Calculated properties

SiH2I2* → SiHI2* + H* on I-precovered, Si-terminated tetragonal MoSi2(112) (5.6 I/nm²), periodic surface cell of 1.24 square nanometres | RPBE//rev-vdW-DF2 (remark: the barrier may be far too high, as the path may not begin at the reactant's lowest pose; the surface itself rearranges; the layer rearranges into a higher form than its reference, and a lower one may exist; the search may have missed a lower arrangement of the layer; the clean surface was searched harder than the layer) | ΔΔE_TS (covered − clean, each vs. gas phase): 2.30 eV
Rh(acac)(CO)2(a) → Rh(CH3C(O)CHC(CH2)O)(CO)2(a) + H(a) over Rh(211) with 7.3 nm⁻² of preadsorbed CO, 1.78 nm² cell, acac: acetylacetonate | rev-vdW-DF2 (remark: this method missed its lab check on clean surfaces' barriers; the barrier may be too high, as the path starts above the reactants' lowest state; it binds differently on the clean surface) | ΔΔE_TS (covered − clean, each vs. gas phase): 1.79 eV